Calculated properties

| compound | functional | remark | activation barrier from the separately adsorbed reactants [eV] |
|---|---|---|---|
| the reaction CH2CHCH* + O* → CHCHCH* + OH* on Mo(110) | optB88-vdW//rev-vdW-DF2 | the same calculation in rev-vdW-DF2 missed its lab check | 1.36 |